First-principles data

At the B3LYP+SOC level, BeHgZn2S4 (I-42m) (remark: without LO-TO splitting) shows a highest optical phonon frequency at Γ of 495 cm⁻¹.

At the TASK level, CaBeGe (F-43m) shows a theoretical direct gap Eg,dir of 2.187 eV.